First-principles data

## Ti3Ta3Si4 (C2, monoclinic), Ga incorporated on the Si sublattice (site 3 of 3), 1 in 12
HISS results
density of electronic states g(E) within roughly 0.4 eV on either side of the Fermi level: 0.270 states/eV per atom

## Ca2Pb4Se3S3 (Pmmm, orthorhombic)
LAK results
threshold energy for strong absorption (10 per micrometer): 2.603 eV
589 nm reflectivity: 31.07 %
optical constant n at 589 nm: 3.518
k at 589 nm: 0.033
optical constant n at 193 nm: 1.333
k at 193 nm: 2.079

## AuIn(001) surface (Cmcm, orthorhombic), 10.7 Å film
DFT (r2SCAN) results
surface energy per unit area: 0.83 J m⁻²

## Ti2Ag3(100) surface (P4/nmm, tetragonal), 6.7 Å film
DFT (r2SCAN) results
vacuum work function: 3.75 eV

## Pt2AgZn2 (P4/mbm), (100) surface, 11.0 Å film
SCAN+rVV10 results
density of electronic states g(E) within roughly 0.2 eV on either side of the Fermi level: 0.242 states/eV per atom

## Y2ZnIn, slab cut parallel to the (110) plane, about 10 Å thick
DFT (r2SCAN) results
vacuum work function: 3.71 eV

## MnPd4 (I4/m, tetragonal)
DFT (r2SCAN) results
remark: not the ground state
atomic volume: 15.0 Å³/atom

## Ti2NbSn (Ama2)
PET-OMat-S (machine-learned potential) results
softest optical mode frequency at q = 0 (negative if unstable): 83.76 cm^-1

## MoNi4 (I4/m), (101) surface, 11.9 Å film
rev-vdW-DF2 results
remark: doubtful: it includes the strain energy of another functional's geometry
surface energy per unit area: 3.00 J m⁻²

## Ga3Al3P4As2 (Cm, monoclinic), neutral Ga vacancy (site 3 of 3), 36-atom cell
DFT (r2SCAN) results
avg. 1NN radial relaxation around the defect (+ outward, − inward): -0.081 Å
greatest distance moved by any host atom: 0.178 Å

## Pt4In(001) surface (Imma, orthorhombic), 6.9 Å film
SOGGA results
vacuum work function: 4.70 eV

## La3Al2O7 (I4/mmm), In substituting for Al, 1 in 8
BEEF-vdW results
density of electronic states g(E) within roughly 0.4 eV on either side of the Fermi level: 0.587 states/eV per atom

## Na4Ag2I5Cl (C2/m, monoclinic)
DFT (PBEsol) results
atomic volume: 29.5 Å³/atom

## Ti2CuAl4(11-20) surface (R3m, rhombohedral), 7.0 Å film
vdW-DF3-opt1 results
density of electronic states g(E) within roughly 0.2 eV on either side of the Fermi level: 0.833 states/eV per atom

## Nb2Cu3Al (P6_3/mmc, hexagonal), Hf incorporated on the Nb sublattice, 1 in 12
PBEsol+DMFT results
maximum dynamically screened moment of a d shell in the paramagnetic state: 0.547 μ_B
largest instantaneous d-electron local moment: 1.841 μ_B

## Zn2HfGeO6 (R3, rhombohedral)
hybrid DFT (HSE06) results
calculated energy gap: 4.68 eV

## ScPt2Si2 (P4/nmm, tetragonal)
hybrid DFT (HSE06) results
calculated energy gap: 0.00 eV

## Cu2Mo2O7 (P-1, triclinic)
DFT (PBEsol) results
formation energy per atom: -1.53 eV atom⁻¹

## Ag5In (R3m, rhombohedral), Zn incorporated on the In sublattice, 1 in 4
DFT (PBEsol) results
remark: doubtful
ΔE_sub: -0.29 eV

## Pb2SO5 (C2/m)
DFT (r2SCAN) results
mean bond length at the S site for 4-fold coordination: 1.486 Å

## 4H-gallium selenide, Pb incorporated on the Ga sublattice (site 2 of 4), 1 in 24
r2SCAN+rVV10 results
calculated energy gap between occupied and unoccupied states: 0.000 eV

## Li2RaGeTe2Se2 (Fmm2, orthorhombic)
DFT (r2SCAN) results
hole effective mass mh* harmonically averaged over directions: 0.793 m_0
alloy formation enthalpy from the I-42m parent compounds Li2RaGeSe4 and Li2RaGeTe4: 14.53 meV/atom

## In3Ga5P8 (Fmm2), Ge substituting for Ga (site 1 of 4), 1 in 10
DFT (PBEsol) results
ΔE_sub: 1.46 eV

## Mn3Co(110) surface (Fm-3m, cubic), 7.9 Å film
DFT (r2SCAN) results
mean nearest-neighbor separation: 2.548 Å
distance between the top and bottom atomic planes of the slab: 6.937 Å
shortest nearest-neighbor distance: 2.522 Å

## KBiO2(100) surface (C2/c, monoclinic), 12.8 Å film
hybrid DFT (HSE06) results
calculated energy gap: 3.02 eV

## Hg2SnGeAs2P2 (C2, monoclinic)
DFT (PBEsol) results
atomic volume: 25.1 Å³/atom

## Nb3Mo13 (Amm2, orthorhombic), Re incorporated on the Mo sublattice (site 6 of 7), 1 in 26
DFT (r2SCAN) results
ΔE_sub: -0.14 eV

## Na3Ba3AsSb2(10-10) surface (P-62m, hexagonal), 21.6 Å film
DFT (r2SCAN) results
surface energy per unit area: 0.63 J m⁻²

## ScAu4Zn3 (P4/mmm, tetragonal), neutral Sc antisite on the Au site, 32-atom cell
DFT (r2SCAN) results
density of electronic states g(E) within roughly 0.4 eV on either side of the Fermi level: 0.367 states/eV per atom

## Hf3Zn3N (Fd-3m, cubic)
AM05 results
density of electronic states g(E) within roughly 0.4 eV on either side of the Fermi level: 0.592 states/eV per atom

## Fr2Se, slab cut parallel to the (110) plane, about 15 Å thick, with Rb for the outermost Fr
hybrid DFT (HSE06) results
calculated energy gap: 2.02 eV

## Pd2AgZn (P4/mmm, tetragonal)
OFR2 results
remark: doubtful: it includes the strain energy of another functional's geometry
formation energy per atom: -0.35 eV atom⁻¹